DFT results

Task: estimate the RPBE on r2SCAN geometries result for Zr-site Pd in amorphous ZrB$_2$ (unweighted average over sites) (remark: not checked against measurements; a learned potential made the glass; some hops differ from the host atom's; some hops end in hardly any well; sites were chosen for an easy hop of the host's atom).
Answer: relative activation energy for vacancy hopping vs Zr (barrier difference less binding) -0.88 eV

Task: estimate the transition-state theory on r2SCAN+rVV10 result for the reaction Sr-O + NH3 → Sr-NH2 + H-O of one molecule with one Sr-O bond in amorphous SrTiO3 (at one 2.41 Å bond picked for a low transition state, with the attacked Sr bonded to 7 O, and the leaving O to 2 Ti and 1 Sr at angles of 106° and 159° to the bond) (remark: not checked against measurements; a learned potential made the glass; other bonds change too; may be several orders of magnitude too high; the search is unsure in glasses with a metal; includes the molecule's move from another atom, where it may react more easily; rough, as the saddle's unstable mode wasn't resolved; the attacked bond doesn't fully break; no tunnelling or back reaction).
Answer: log10 of the first-order rate constant in s⁻¹ at 25 °C for a molecule adjacent to the bond 1.8